Computed values

Q: What does rev-vdW-DF2 give for an ordered monolayer of the thiol C12H23F3S (R-SH → RS* + ½ H2, R = 12,12,12-trifluorododecyl) on clean tantalum (110) surface (4.35 × 10¹⁴ molecules/cm², 1 per cell) (remark: this kind of calculation missed its lab check)?
A: The molecular layer thickness, taken as the vertical distance from the uncoated surface's top atom to the layer's top atom, H not counted is 15.7 Å.